{"formula": "rock-salt hafnium monocarbide", "measured": "shear modulus = 179 GPa (rock salt), Young's modulus = 460 GPa", "xc": "r²SCAN+rVV10", "shear elastic modulus [GPa]": 198, "elastic modulus [GPa]": 470}
{"formula": "β-vanadia", "xc": "r²SCAN+rVV10", "shear elastic modulus [GPa]": 48, "elastic modulus [GPa]": 115}
{"formula": "Pd8In2Te", "sg": "P4/mmm", "xc": "r²SCAN", "shear elastic modulus [GPa]": 50, "elastic modulus [GPa]": 134}
{"formula": "MnCoAs", "sg": "Pnma", "xc": "r²SCAN", "shear elastic modulus [GPa]": 66, "elastic modulus [GPa]": 160}
{"formula": "LiSr2NH2", "sg": "Pnma", "xc": "r²SCAN", "shear elastic modulus [GPa]": 22, "elastic modulus [GPa]": 54}
{"formula": "Cu4Zn", "sg": "I4/m", "xc": "r²SCAN", "shear elastic modulus [GPa]": 51, "elastic modulus [GPa]": 137}
{"formula": "Sc2SiP", "sg": "Cmcm", "xc": "r²SCAN+rVV10", "shear elastic modulus [GPa]": 69, "elastic modulus [GPa]": 168}
{"formula": "CeNiGe", "sg": "P63/mmc", "xc": "r²SCAN", "shear elastic modulus [GPa]": 37, "elastic modulus [GPa]": 98}
{"formula": "half-Heusler HfIrSb", "xc": "r²SCAN", "shear elastic modulus [GPa]": 79, "elastic modulus [GPa]": 204}
{"formula": "Ca2NiTeO6", "sg": "P21/c", "xc": "r²SCAN+U+rVV10", "shear elastic modulus [GPa]": 75, "elastic modulus [GPa]": 194}
{"formula": "Ge3As2P", "sg": "C2/m", "xc": "r²SCAN", "shear elastic modulus [GPa]": 18, "elastic modulus [GPa]": 44}
{"formula": "AgSi31B16P16", "sg": "C2", "xc": "r²SCAN", "shear elastic modulus [GPa]": 84, "elastic modulus [GPa]": 206}